{"formula": "ZnAl2HfO6", "sg": "P-3m1", "xc": "optB88-vdW", "remark": "doubtful: it includes the strain energy of another functional's geometry", "formation energy [eV atom⁻¹]": -3.03}
{"formula": "N8 Pb1 Si5", "sg": "R-3m", "case": "+0.75% equibiaxial strain in (0001)", "xc": "SevenNet-l3i5 (machine-learned potential)", "volume [Å3/atom]": 9.8}